Computed values

- SrHfGe₂O₇ [C2]: r2SCAN elastic stiffness C11 239 GPa, elastic stiffness C12 76.5 GPa, elastic stiffness C13 99.2 GPa, elastic stiffness C22 157 GPa, elastic stiffness C23 108 GPa, elastic stiffness C33 196 GPa
- Sc2MnNiGa4 [Amm2]: r2SCAN elastic stiffness C11 172 GPa, elastic stiffness C12 89.6 GPa, elastic stiffness C13 57.0 GPa, elastic stiffness C22 192 GPa, elastic stiffness C23 49.1 GPa, elastic stiffness C33 181 GPa
- Pr₃SbO₇ [Cmcm]: r2SCAN elastic stiffness C11 271 GPa, elastic stiffness C12 99.1 GPa, elastic stiffness C13 124 GPa, elastic stiffness C22 194 GPa, elastic stiffness C23 54.8 GPa, elastic stiffness C33 255 GPa
- ushkovite (MgFe₂(PO₄)₂(OH)₂·8H₂O): r2SCAN+U elastic stiffness C44 21.5 GPa, elastic stiffness C55 32.7 GPa, elastic stiffness C66 29.7 GPa, elastic stiffness C14 -0.1 GPa, elastic stiffness C15 0.2 GPa, elastic stiffness C16 3.2 GPa
- Y2Rh5Ga2Bi [P4/mbm]: r2SCAN elastic stiffness C11 211 GPa, elastic stiffness C12 106 GPa, elastic stiffness C13 107 GPa, elastic stiffness C33 252 GPa, elastic stiffness C44 56.0 GPa, elastic stiffness C66 75.3 GPa
- Sr₂In₅Sn₄ [C2/m]: r2SCAN elastic stiffness C11 55.6 GPa, elastic stiffness C12 33.3 GPa, elastic stiffness C13 35.2 GPa, elastic stiffness C22 60.3 GPa, elastic stiffness C23 25.1 GPa, elastic stiffness C33 58.9 GPa
- TiNbO₄ [P2₁/c]: r2SCAN+U elastic stiffness C44 138 GPa, elastic stiffness C55 81.2 GPa, elastic stiffness C66 181 GPa, elastic stiffness C15 10.9 GPa, elastic stiffness C25 -27.3 GPa, elastic stiffness C35 -6.2 GPa
- Nb₅Cr [Cmmm]: r2SCAN elastic stiffness C44 36.0 GPa, elastic stiffness C55 45.9 GPa, elastic stiffness C66 67.0 GPa